crystal, symmetry, system, method, remark, result, observed
Hg2GeSe4, "I-42m, no. 121", -, GW (G₀W₀@r2SCAN), -, absorption edge at α = 10 μm⁻¹ 2.474 eV; optical reflectivity at a wavelength of 589 nm 27.20 %; refractive index n (λ = 589 nm) 3.154; 589 nm extinction coefficient 0.274; refractive index n (λ = 193 nm) 2.000; 193 nm extinction coefficient 1.637, -
lead magnesium selenide PbMgSe2, "Pmc21, no. 26", -, DFT-PBEsol, -, absorption edge at α = 10 μm⁻¹ 2.177 eV; optical reflectivity at a wavelength of 589 nm 35.72 %; refractive index n (λ = 589 nm) 3.951; 589 nm extinction coefficient 0.271; refractive index n (λ = 193 nm) 1.484; 193 nm extinction coefficient 1.937, -
PbGe2Br6, C2/m, -, Hartree-Fock, -, absorption edge at α = 10 μm⁻¹ 9.290 eV; optical reflectivity at a wavelength of 589 nm 8.950 %; refractive index n (λ = 589 nm) 1.854; 589 nm extinction coefficient 0.000; refractive index n (λ = 193 nm) 2.070; 193 nm extinction coefficient 0.000, -
Pb5HgS3Te3, "P3m1, no. 156", -, DFT-r2SCAN, -, absorption edge at α = 10 μm⁻¹ 1.188 eV; optical reflectivity at a wavelength of 589 nm 51.61 %; refractive index n (λ = 589 nm) 5.079; 589 nm extinction coefficient 2.243; refractive index n (λ = 193 nm) 1.222; 193 nm extinction coefficient 1.556, -
Ga2SeSTe, "Cc, no. 9", +4.5% shear strain between [010] and [001], DFT (LDA), -, absorption edge at α = 10 μm⁻¹ 2.322 eV; optical reflectivity at a wavelength of 589 nm 29.84 %; refractive index n (λ = 589 nm) 3.380; 589 nm extinction coefficient 0.294; refractive index n (λ = 193 nm) 1.766; 193 nm extinction coefficient 1.989, -
HfSn2S4Se2, "P-3m1, no. 164", -, HSEsol, -, absorption edge at α = 10 μm⁻¹ 2.676 eV; optical reflectivity at a wavelength of 589 nm 27.20 %; refractive index n (λ = 589 nm) 3.178; 589 nm extinction coefficient 0.084; refractive index n (λ = 193 nm) 2.691; 193 nm extinction coefficient 2.058, -
Mg2Zn3S4Te, R3m, -, TASK, -, absorption edge at α = 10 μm⁻¹ 4.743 eV; optical reflectivity at a wavelength of 589 nm 13.39 %; refractive index n (λ = 589 nm) 2.154; 589 nm extinction coefficient 0.003; refractive index n (λ = 193 nm) 2.929; 193 nm extinction coefficient 1.137, -
hafnium zirconium molybdenum oxide HfZrMo4O16, "C2, no. 5", -, DFT-r2SCAN, -, absorption edge at α = 10 μm⁻¹ 3.698 eV; refractive index n (λ = 589 nm) 2.418; 589 nm extinction coefficient 0.000; refractive index n (λ = 193 nm) 2.069, -
AgAlGeS4, "I-4, no. 82", "+2% uniaxial strain along [001], other dimensions held", DFT-PBEsol, -, absorption edge at α = 10 μm⁻¹ 2.411 eV; optical reflectivity at a wavelength of 589 nm 25.87 %; refractive index n (λ = 589 nm) 3.070; 589 nm extinction coefficient 0.021; refractive index n (λ = 193 nm) 2.188; 193 nm extinction coefficient 1.738, -
SrZnF4, I41/a, "+1.5% biaxial strain in the (100) plane, other dimensions held", DFT-r2SCAN, -, absorption edge at α = 10 μm⁻¹ 7.002 eV; optical reflectivity at a wavelength of 589 nm 3.659 %; refractive index n (λ = 589 nm) 1.473; 589 nm extinction coefficient 0.000; refractive index n (λ = 193 nm) 1.652; 193 nm extinction coefficient 0.096, unstrained SrZnF4 (I41/a): refractive index = 1.455 (at 589 nm)
AgH2OCl, Pmma, +1% biaxial strain in the (001) plane, DFT-r2SCAN, -, absorption edge at α = 10 μm⁻¹ 4.369 eV; optical reflectivity at a wavelength of 589 nm 9.198 %; refractive index n (λ = 589 nm) 1.871; 589 nm extinction coefficient 0.002; refractive index n (λ = 193 nm) 1.970; 193 nm extinction coefficient 0.562, -
rubidium silver zirconium selenide Rb2Ag2ZrSe4, "C222, no. 21", at 4 GPa, DFT-HSE06, -, absorption edge at α = 10 μm⁻¹ 3.442 eV; optical reflectivity at a wavelength of 589 nm 17.86 %; refractive index n (λ = 589 nm) 2.464; 589 nm extinction coefficient 0.000; refractive index n (λ = 193 nm) 1.901; 193 nm extinction coefficient 1.154, -
scandium oxide, "P63mc, no. 186", at 12 GPa, DFT-HSE06, -, absorption edge at α = 10 μm⁻¹ 3.758 eV; optical reflectivity at a wavelength of 589 nm 14.75 %; refractive index n (λ = 589 nm) 2.247; 589 nm extinction coefficient 0.000; refractive index n (λ = 193 nm) 2.840; 193 nm extinction coefficient 0.634, Sc2O3 (Ia-3) at ambient pressure: refractive index = 1.88 (at 550 nm)
2H-tungsten diselenide, -, +3.38% shear strain between [1-100] and [11-20], mTASK, -, absorption edge at α = 10 μm⁻¹ 1.830 eV; optical reflectivity at a wavelength of 589 nm 32.99 %; refractive index n (λ = 589 nm) 3.632; 589 nm extinction coefficient 0.474; refractive index n (λ = 193 nm) 2.437; 193 nm extinction coefficient 2.290, unstrained WSe2 (P63/mmc): refractive index = 4.5
Ca4TeSF4, "Cmmm, no. 65", -, DFT-HSE06, -, absorption edge at α = 10 μm⁻¹ 4.037 eV; optical reflectivity at a wavelength of 589 nm 12.65 %; refractive index n (λ = 589 nm) 2.104; 589 nm extinction coefficient 0.000; refractive index n (λ = 193 nm) 2.331; 193 nm extinction coefficient 1.745, -
strontium oxide, "P63/mmc, no. 194", -, DFT-HSE06, -, absorption edge at α = 10 μm⁻¹ 5.252 eV; optical reflectivity at a wavelength of 589 nm 8.993 %; refractive index n (λ = 589 nm) 1.857; 589 nm extinction coefficient 0.000; refractive index n (λ = 193 nm) 2.248; 193 nm extinction coefficient 0.350, "SrO (rock-salt, Fm-3m): refractive index = 1.87 (at 589 nm)"
Na2CAs2, "I4/mmm, no. 139", -, DFT-HSE06, -, absorption edge at α = 10 μm⁻¹ 1.467 eV; optical reflectivity at a wavelength of 589 nm 28.94 %; refractive index n (λ = 589 nm) 2.511; 589 nm extinction coefficient 1.344; refractive index n (λ = 193 nm) 1.953; 193 nm extinction coefficient 0.916, -
zirconium titanium palladium silicide ZrTiPd2Si2, "R3m, no. 160", +1.6% biaxial strain in the (11-20) plane, DFT-PBEsol, -, absorption edge at α = 10 μm⁻¹ 1.472 eV; optical reflectivity at a wavelength of 589 nm 59.53 %; refractive index n (λ = 589 nm) 5.164; 589 nm extinction coefficient 3.612; refractive index n (λ = 193 nm) 1.291; 193 nm extinction coefficient 2.669, -
Pb3GeSe4, "I4/mmm, no. 139", -, GW (G₀W₀@r2SCAN), -, absorption edge at α = 10 μm⁻¹ 1.612 eV; optical reflectivity at a wavelength of 589 nm 51.02 %; refractive index n (λ = 589 nm) 5.572; 589 nm extinction coefficient 1.520; refractive index n (λ = 193 nm) 0.748; 193 nm extinction coefficient 1.666, -
vanadium tin oxide VSn2O6, "P42/mnm, no. 136", -, DFT-PBEsol, not the ground state, absorption edge at α = 10 μm⁻¹ 2.489 eV; optical reflectivity at a wavelength of 589 nm 24.36 %; refractive index n (λ = 589 nm) 2.940; 589 nm extinction coefficient 0.151; refractive index n (λ = 193 nm) 1.964; 193 nm extinction coefficient 1.175, -
P4Se2S3, "C2/c, no. 15", -, HSE06+D3(BJ), -, absorption edge at α = 10 μm⁻¹ 2.152 eV; optical reflectivity at a wavelength of 589 nm 31.96 %; refractive index n (λ = 589 nm) 3.563; refractive index n (λ = 193 nm) 2.334; 193 nm extinction coefficient 1.544, -
thortveitite-type Sc2Ge2O7, C2/m, at 12 GPa, mBJ, -, absorption edge at α = 10 μm⁻¹ 6.686 eV; optical reflectivity at a wavelength of 589 nm 7.628 %; refractive index n (λ = 589 nm) 1.763; 589 nm extinction coefficient 0.000; refractive index n (λ = 193 nm) 2.248; 193 nm extinction coefficient 0.024, Sc2Ge2O7 (C2/m) at ambient pressure: refractive index = 1.847
Hg3MgS2Se2, "Cmm2, no. 35", -, DFT-PBEsol, -, absorption edge at α = 10 μm⁻¹ 1.841 eV; optical reflectivity at a wavelength of 589 nm 31.15 %; refractive index n (λ = 589 nm) 3.349; refractive index n (λ = 193 nm) 2.221; 193 nm extinction coefficient 1.629, -
cobalt phosphosulfide, "Pmn21, no. 31", -, mBEEF, -, absorption edge at α = 10 μm⁻¹ 1.826 eV; optical reflectivity at a wavelength of 589 nm 43.45 %; refractive index n (λ = 589 nm) 4.619; 589 nm extinction coefficient 1.047; refractive index n (λ = 193 nm) 2.111; 193 nm extinction coefficient 2.268, -